Within r2SCAN+SOC, the (110) surface of LaTh3Zn2 (space group Fmm2) (4.8 Å film) is found to have a work function Φ of 3.11 eV.
Within PBEsol, Sb$_\text{Ge}$ (site 1 of 2) in tetragonal Ge2 Nb1 O8 Sc1 (space group I$\bar{4}$) (sublattice concentration 1/4) is found to have a lattice constant c of 10.62 angstrom, an average distance from the dopant site to its 4 nearest neighbors of 2.067 angstrom and a relative variation of the volume per atom of 4.935 %.
orthorhombic Ga1 In2 P3 (space group Cmc2$_1$) was studied in PBEsol, where its hole effective mass (harmonic mean over directions) equals 0.187 m_0.
Within PBE, a (100) slab of orthorhombic Co2 Fe3 Ni1 (space group Cmmm) (7.6 Å thick film) is found to have a magnetization M of 2.10 μB/atom.